First-principles data

SnGeTe2, 2D form, parallel bilayer, Sn over a deeper Te site of the adjacent layer by rSCAN → density of states within about 0.2 eV of the Fermi level 0.197 states/eV per atom
HfBiTe, 2D form, bilayer, 180° twist, Te on top of Bi by N12-SX → density of states within about 0.2 eV of the Fermi level 0.350 states/eV per atom
SnZnS2, 2D form, 2L, θ = 180°, S atop S by HISS → density of states within about 0.2 eV of the Fermi level 0.170 states/eV per atom
InSb2Se, 2D form, bilayer, parallel stacking, Sb over Se by r2SCAN+D3(BJ) → density of states within about 0.2 eV of the Fermi level 0.417 states/eV per atom, binding energy of the two layers 0.305 J/m²
Mn2SSe2, 2D form by r2SCAN+rVV10 → density of states within about 0.2 eV of the Fermi level 0.279 states/eV per atom, spin polarisation near the Fermi level 99.99 %, largest spin moment on one atom 4.013 μB
cobalt monoselenide (CoSe), 2D form, bilayer, 180° twist, Se on top of Co by hybrid DFT (HSE06) → density of states within about 0.2 eV of the Fermi level 0.514 states/eV per atom
Co2AsTe2, 2D form by HISS+SOC → density of states within about 0.2 eV of the Fermi level 0.149 states/eV per atom
PbZnSe2, 2D form, 180°-twisted bilayer with Se in the hollow position by mBEEF → density of states within about 0.2 eV of the Fermi level 0.418 states/eV per atom
MnSeTe, 2D form by r2SCAN+rVV10+SOC → density of states within about 0.2 eV of the Fermi level 0.342 states/eV per atom, largest spin moment on one atom 3.483 μB, largest orbital moment on one atom, in size 0.039 μB
SnAsSe3, 2D form, bilayer, 0° twist, Se over deeper-lying Se by BEEF-vdW → density of states within about 0.2 eV of the Fermi level 0.588 states/eV per atom, binding energy of the two layers 0.210 J/m²
iron dichloride (FeCl2), 2D form, bilayer, parallel stacking, Cl over Cl by rev-vdW-DF2 → density of states within about 0.2 eV of the Fermi level 0.800 states/eV per atom, spin polarisation near the Fermi level -100 %, largest spin moment on one atom 3.498 μB, binding energy of the two layers 0.162 J/m²
Ti2PSe2, 2D form, bilayer, parallel stacking, Se over Se by DFT (r2SCAN) → density of states within about 0.2 eV of the Fermi level 0.382 states/eV per atom
Ni2AsSe2, 2D form, 2L, θ = 180°, Se atop Se by DFT-LDA → density of states within about 0.2 eV of the Fermi level 0.550 states/eV per atom
Mn2Ga2Se5, sheet, two layers, parallel, Se over Ga by DFT (r2SCAN) → density of states within about 0.2 eV of the Fermi level 0.056 states/eV per atom, largest spin moment on one atom 4.525 μB
Ni3GaTe2, sheet, two layers, parallel, Te over Te by r2SCAN+rVV10 → density of states within about 0.2 eV of the Fermi level 0.586 states/eV per atom, binding energy of the two layers 0.285 J/m²
nickel monotelluride (NiTe), 2D form, bilayer, parallel stacking, Te over Ni by DFT (r2SCAN) → density of states within about 0.2 eV of the Fermi level 0.741 states/eV per atom